First-principles data

* Al2CuInO5 in P3m1, with the lattice vectors of Sc2CuInO5: r2SCAN+rVV10 magnetization M 0.01 μB/atom
* HfFeBC in P4/nmm: GAM (remark: not the ground state) magnetization M 0.43 μB/atom
* gupeiite (triiron silicide), +1.2% axial strain in the [001] direction: DFT (PBEsol) magnetization M 1.19 μB/atom [experimental value: unstrained Fe3Si (D0_3, Fm-3m): saturation moment per atom = 1.15 μB (polycrystal, 300 K, MPMS magnetometry)]
* SrMnP2 in I4/mmm, at 1.5 GPa: DFT (PBEsol) magnetization M 0.00 μB/atom
* SrRuTeO6 in P-31c: PBEsol+SOC magnetization M 0.22 μB/atom
* CuIrBr6 in C2/m: r2SCAN+D3(BJ) magnetization M 0.00 μB/atom
* Rb2MnCl6 in Fm-3m, noncoplanar tetrahedral spin state: HSE06 hybrid DFT magnetization M 0.00 μB/atom
* ordered Hf0.25Zr0.75CoNiIn in P-43m: DFT (PBEsol) magnetization M 0.19 μB/atom